First-principles data

| compound | symmetry | case | theory | remark | result |
|---|---|---|---|---|---|
| Ti<sub>2</sub>N | P4<sub>2</sub>/mnm | migration of the He interstitial | PBEsol on rescaled r²SCAN geometries | not checked against measurements; in at least one functional the barrier is too small to resolve | migration barrier for diffusion in three dimensions (without zero-point energy) 0.67 eV; migration barrier for diffusion in three dimensions (with zero-point energy from r2SCAN) 0.72 eV |
| amorphous In-Ga-Zn oxide (In:Ga:Zn = 3:2:1) | - | Zn atom (bonded to 5 O at 1.98 to 2.29 Å), defect-free, quenched sample 5 | r²SCAN with semicore states | such values missed their lab check; a learned potential made the glass | quadrupole coupling C_Q of ⁶⁷Zn -12.5 MHz |
| Ta(NH<sub>2</sub>)Br<sub>4</sub> + NH<sub>3</sub> → Ta(NH<sub>2</sub>)<sub>2</sub>Br<sub>3</sub> + HBr (gas-phase protonolysis) | - | - | PW6B95-D3(BJ)//ωB97X-D3(BJ) | the same calculation in ωB97M-V missed its lab check on activation energies | transition-state enthalpy at 298 K (relative to the separated reactants, singlet path, step 2 of 2) 34.4 kJ/mol |
| zinc-blende ZnSe | F-43m | Li atom occupying a Zn lattice site adjacent to the Se vacancy, charge +1, C3v symmetry, local vibrational mode: the only one, 2-fold degenerate | DFT-r2SCAN | the structure may be metastable in r2SCAN | share of the mode's kinetic energy (on the defect's Li) 0.94 |
| scission of the Si-N bond of Si(NH<sub>2</sub>)<sub>2</sub>(OH)-NHSiH<sub>3</sub> (a Si3N4 model cluster) by HF<sub>2</sub>⁻ in aqueous solution | - | 6 further explicit waters, etchant at 1 mol/L, associative path | ωB97M-V/C-PCM//B3LYP-D4 | this method missed its lab check; probably overstates the barrier, as another protonated group would leave first; a lower path may exist; ωB97M-V's Si-N barriers are far below those from measured etch rates | Gibbs energy barrier at 25 °C (largest rise from the reactants or any minimum reached first) 76.6 kJ/mol; log10 of the Eyring rate per bond in s⁻¹ (25 °C, 1 mol/L of etchant) -0.6 |
| reaction Co(Me-amd)2* → Co(CH3NC(CH3)NCH2)(Me-amd)* + H* on Co/Si-terminated CoSi(100) precovered with 3.8 I per nm² | - | 1.56 nm² cell, Me-amd: N,N'-dimethylacetamidinate | r²SCAN+rVV10//rev-vdW-DF2 | the same calculation in rev-vdW-DF2 missed its lab check on clean surfaces' barriers; the barrier may be far too high, as the path may not begin at the reactant's lowest pose; the search may have missed a lower arrangement of the layer; any barrier to entering the layer is left out; the slab's lower magnetic state isn't used; may be bound too weakly, as this method favours another spin | energy of the transition state relative to the gas-phase reactant -3.07 eV |
| SiMe3(NHSiMe3) adsorbed on aminated monoclinic HfO2(001), with 3.8 bridging NH2 and 3.8 bridging OH per nm² | - | coverage 0.95 per nm², intact | r²SCAN+rVV10 | not checked against measurements; the surface is metastable, as it has a lower form | adsorption energy (negative if bound) -0.94 eV |
| Ni3Si | Pm-3m | dissolved Co, rich limits set by the pure elements or spontaneous vacancies, ignoring other compounds | DFT-r2SCAN | not checked against measurements | equilibrium activation energy of diffusion as an interstitial, from its most stable site (Ni-rich) 3.98 eV; equilibrium activation energy of diffusion as an interstitial, from its most stable site (Si-rich) 4.56 eV |
| interstitial N at the coincidence interface of B20 CoSi(001) with two sheets of graphene | - | one solute atom per 0.77 nm², matched at 4:15 surface cells, rotated by 15°, graphene strained by 0.8% and -3% | RPBE+D4 | the same calculation in r2SCAN missed its lab check; an idealized interface, with no sites tried inside the graphene; the interface was relaxed in a higher electronic state; the host has moments that may be an artifact | Rice-Wang change in the work of separation per solute atom (negative if embrittling) (solute on the CoSi fracture surface) -0.06 eV |
| gaseous PtCpMe3 | - | name: (cyclopentadienyl)trimethylplatinum | ωB97X-D3(BJ) | - | shortest Pt-C distance (center to ligand) 2.047 Å; longest Pt-C distance (center to ligand) 2.328 Å; C-Pt-C angle 86 degrees; C-Pt-Cp angle 128 degrees |
| amorphous In-Ga-Zn-O (In:Ga:Zn = 2:3:1) | - | O atom (neighbours In at 2.08 Å (which has 5 O), Ga at 2.11 Å (5 O), In at 2.14 Å (5 O), Zn at 2.14 Å (4 O); 2.79 Å from the defect) at an O vacancy (charge +2; the missing O was bonded to 1 In, 1 Ga and 1 Zn; nearest metals Zn at 2.3 Å, In at 2.4 Å, Ga at 2.6 Å, In at 3.0 Å and In at 3.2 Å) | r²SCAN ΔSCF | not checked against measurements; a learned potential made the glass; includes a lasting rearrangement of the glass; without the cell's charged background, about 0.2 eV higher per unit of positive charge | core-level O 1s binding-energy shift (relative to its element's mean in the defect-free film) -0.02 eV |
| α-cristobalite SiO<sub>2</sub>(101) with a single-silanol density of 4.9 nm⁻² | - | band of the C-C stretch of CH3 bonded to C (the 3rd highest in wavenumber of 3 such; 2 modes per cell) at the reacting site after the step O-H* + Mo(NtBu)2(NMe2)2 → O-Mo(NtBu)2(NMe2)* + HNMe2, 1.6 nm² cell | r²SCAN+rVV10 | such values missed their lab check in r2SCAN+rVV10; the product may have lower forms | harmonic wavenumber of the band's lowest mode 812 cm-1; harmonic wavenumber of the band's highest mode 816 cm-1 |
| wurtzite GaN | - | Mn atom occupying a Ga lattice site adjacent to the N vacancy, charge -1, spin 2, about C1 symmetry, nucleus: Ga with 3 N at 1.96 to 2.00 Å, 2.82 Å from the atom with the most spin | DD-PBE0 on HSE06 geometries | may be spin-contaminated; the isotropic part lacks core polarization | isotropic ⁶⁹Ga hyperfine coupling a -83.7 MHz; axial ⁶⁹Ga hyperfine coupling b (A∥ = a + 2b) -3.01 MHz |
| rhombohedral perovskite LaAlO<sub>3</sub> | - | F atom occupying an O lattice site adjacent to a N atom occupying an O lattice site, charge 0, atom: Al with 4 O at 1.83 to 1.90 Å, 1 N at 1.88 Å and 1 F at 2.08 Å, 1.9 Å from the defect | r²SCAN ΔSCF | such values missed their lab check, which had only other elements | core-level Al 2p binding-energy shift (relative to the perfect crystal) -0.23 eV; initial-state part of the Al 2p shift (relative to the perfect crystal) -0.14 eV; final-state (screening) part of the Al 2p shift (relative to the perfect crystal) -0.09 eV |
| F on O's site in amorphous Ga-Zn oxide (Ga:Zn = 5:1) | - | at an O site originally bonded to Ga at 1.81 Å, Ga at 1.92 Å, Zn at 2.02 Å | DFT-r2SCAN | a learned potential made the glass; not checked against measurements; one site in one model; the ion has left its site, so it's more like an interstitial near a neutral vacancy | transition level below conduction band (+1/-1) -0.61 eV |
| hexagonal BN | - | C atom occupying a B lattice site adjacent to the B vacancy, at the measured lattice, charge -1, Cs symmetry, local vibrational mode: the only one, mainly a stretch of N-C | DFT-r2SCAN | - | isotope shift of the harmonic wavenumber (¹³C in place of ¹²C at the defect's C) -30.3 cm-1; isotope shift of the harmonic wavenumber (¹⁵N in place of ¹⁴N at an N 1.27 Å from the defect's C) -19.9 cm-1 |
| amorphous In-Ga-Zn-O (In:Ga:Zn = 2:1:3) | - | O atom (bonded to 3 In and 1 Zn; 2.87 Å from the defect) at interstitial H (charge +1; as a hydroxyl; nearest metals In at 2.6 Å, Ga at 2.6 Å, In at 2.7 Å, In at 3.1 Å and In at 3.2 Å) | DFT-r2SCAN | not checked against measurements; a learned potential made the glass; includes a lasting rearrangement of the glass; without the cell's charged background, about 0.2 eV higher per unit of positive charge; with the core hole its sign may differ | initial-state O 1s binding-energy shift (relative to its element's mean in the defect-free film) -0.02 eV; initial-state O 1s binding-energy shift (relative to the same atom without the defect) -0.09 eV |
| wurtzite AlN | P63mc | B on Al's site next to B on Al's site, charge +1, spin 1/2, about C1 symmetry, nucleus: N with 1 B at 1.66 Å and 3 Al at 1.93 to 1.95 Å, 2.49 Å from the atom with the most spin | DD-PBE0 on HSE06 geometries | - | isotropic ¹⁴N hyperfine coupling a 15.6 MHz; axial ¹⁴N hyperfine coupling b (A∥ = a + 2b) 4.61 MHz; quadrupole coupling eQVzz/h of ¹⁴N 1.54 MHz; net spin on the atom (in its Voronoi cell) 0.085 electrons |
| a-InGaO (In:Ga = 1:5) | - | O atom (bonded to 3 Ga; 3.03 Å from the defect) at an O vacancy (charge 0; the missing O was bonded to 1 In and 2 Ga; nearest metals Ga at 1.5 Å, Ga at 1.7 Å, In at 2.2 Å, Ga at 3.5 Å and Ga at 3.6 Å) | DFT-r2SCAN | not checked against measurements; a learned potential made the glass; with the core hole its sign may differ | initial-state O 1s binding-energy shift (relative to its element's mean in the defect-free film) 0.39 eV; initial-state O 1s binding-energy shift (relative to the same atom without the defect) -0.03 eV |
| bare Al(111) | - | ordered monolayer of the sulfonic acid C8H18O3S (R-SO3H → RSO3* + ½ H2, R = octyl), 4.15 molecules per nm², 2 per cell | rev-vdW-DF2 | not checked against measurements; a thicker slab binds a little more weakly | reaction energy per molecule (from the uncoated surface and the gas, negative if favourable) -2.75 eV; reaction energy per area (from the uncoated surface and the gas, negative if favourable) -11.4 eV/nm² |
| vapor-phase ligand metathesis of In(CH<sub>3</sub>)<sub>2</sub>F with Al(CH<sub>3</sub>)<sub>3</sub> giving In(CH<sub>3</sub>)<sub>3</sub> and Al(CH<sub>3</sub>)<sub>2</sub>F | - | - | CCSD(T)//ωB97X-D3(BJ) | not checked against measurements | reaction enthalpy at 298 K -88.9 kJ/mol |
| 4H-SiC | - | Sc atom occupying a Si lattice site, 4H polytype, charge 0, spin 1/2, on the quasi-cubic site of Si, about Cs symmetry, nucleus: Sc with 4 C at 2.10 to 2.16 Å, part of the defect, 2.16 Å from the atom with the most spin | DFT-HSE06 | transition-metal guests' couplings missed their lab check | isotropic ⁴⁵Sc hyperfine coupling a 14.4 MHz; axial ⁴⁵Sc hyperfine coupling b (A∥ = a + 2b) 31.4 MHz |
| adsorbate-free (100) surface of Si<sub>0.5</sub>Ge<sub>0.5</sub> with p(2×2)-ordered tilted dimers | - | O atom (bonded to O, and to Si of the surface) of intact adsorbed O2, coverage 0.82 per nm² | PBEsol ΔSCF on r²SCAN+rVV10 geometries | one random arrangement of the alloy; at best metastable, as a reacted form is lower; less sure, as electrons probably drifted into a level that the hole pulls down | core-level O 1s binding energy (from the vacuum level of the adsorbate-free surface, calibrated to one measured line) 536.52 eV |
| bixbyite-structure In<sub>2</sub>O<sub>3</sub>(111) fluorinated to 3.4 F per nm² | - | reaction In* + 3 F* + 2 iPrOH(g) → In vacancy + InF(OiPr)2(g) + 2 HF(g) at a top In atom (originally bonded to 3 O and 3 F), 1.78 nm² cell | ωB97M-V//r²SCAN+rVV10 | r2SCAN+rVV10 missed its lab check on which materials etch | overall reaction energy per atom removed 7.14 eV |